Calculated properties

* tetragonal Ba₅Au₂O₈ (I4/mmm, no. 139), spin polarisation off: DFT-r2SCAN formation energy from the elements -2.12 eV atom⁻¹
* tetragonal Sr₂CuN₂ (I4/mmm, no. 139): r²SCAN+rVV10 shear modulus G 37 GPa, tensile modulus 97 GPa